Computed values

defect chalcopyrite ZnAl2Te4, point defect Al_Zn by DD-RSH-CAM => (1+/1-) level relative to the valence band maximum 2.28 eV, (1+/1-) level's depth below the conduction band minimum 0.42 eV
HgCd2Te2Se [Cmc21], point defect V_Hg by r2SCAN+rVV10 with HSE06 band edges => (2+/0) level relative to the valence band maximum 0.02 eV, (2+/0) level's depth below the conduction band minimum 0.99 eV, (0/2-) level relative to the valence band maximum 0.40 eV, (0/2-) level's depth below the conduction band minimum 0.61 eV
Nb3TeI7 [P3m1], point defect F_I, Wyck. 3d, x/a = 0.83, y/b = 0.17, z/c = 0.74 by r2SCAN+rVV10 with HSE06 band edges => (1+/0) level relative to the valence band maximum 0.26 eV, (1+/0) level's depth below the conduction band minimum 0.91 eV
CaWO4 [I41/a], point defect N_O by DFT-HSE06 => (0/1-) level relative to the valence band maximum 2.23 eV, (0/1-) level's depth below the conduction band minimum 3.46 eV
RbTmP4O12 [P21/c], point defect V_O, reduced coordinates (0.16, 0.71, 0.1), position 4e by r2SCAN with HSE06 band edges (remark: 4f levels left out) => (1-/2-) level relative to the valence band maximum 6.64 eV, (1-/2-) level's depth below the conduction band minimum 0.93 eV
MgGa2Se2S2 [R-3m], point defect V_Se by r2SCAN+rVV10 with HSE06 band edges (remark: further charges may be stable) => (2+/0) level relative to the valence band maximum 0.74 eV, (2+/0) level's depth below the conduction band minimum 1.64 eV, (0/1-) level relative to the valence band maximum 1.82 eV, (0/1-) level's depth below the conduction band minimum 0.56 eV, (1-/2-) level relative to the valence band maximum 1.94 eV, (1-/2-) level's depth below the conduction band minimum 0.44 eV
UO2Cl2 [Pnma], point defect V_O, 4c site (0.3, 0.25, 0.94) by r2SCAN with HSE06 band edges (remark: further charges may be stable) => (2+/1+) level relative to the valence band maximum 0.48 eV, (2+/1+) level's depth below the conduction band minimum 2.95 eV, (1+/0) level relative to the valence band maximum 1.77 eV, (1+/0) level's depth below the conduction band minimum 1.66 eV
rhombohedral YOF [R-3m], point defect Mo_i by DD-RSH-CAM (remark: further charges may be stable) => (3+/2+) level relative to the valence band maximum 3.42 eV, (3+/2+) level's depth below the conduction band minimum 5.11 eV, (2+/1+) level relative to the valence band maximum 5.37 eV, (2+/1+) level's depth below the conduction band minimum 3.17 eV, (1+/0) level relative to the valence band maximum 6.93 eV, (1+/0) level's depth below the conduction band minimum 1.61 eV